CuBr (space group P6₃mc); DFT-PBE; computed direct band gap: 0.441 eV; vs measured: CuBr (F-43m): band gap 3.08 eV (direct)
Ni₂Si (space group I4/mmm); DFT-PBEsol; average DOS within approximately ±0.2 eV of the Fermi level: 0.412 states/eV per atom; average band velocity magnitude at EF: 6.453 10⁵ m/s; G_VRH: 49.14 GPa; Young's modulus E in the Hill approximation: 135.4 GPa; elastic tensor component C11: 228.3 GPa; elastic tensor component C12: 160.3 GPa; vs measured: Ni2Si (Pnma): Young's modulus 160.88 GPa